Calculations on boron at the silicon position in low quartz (SiO₂) (16.7% B) with DFT (PBEsol) yield a total magnetic moment per cell of 1 μB and a highest spin moment of any atom of 0.223 μB.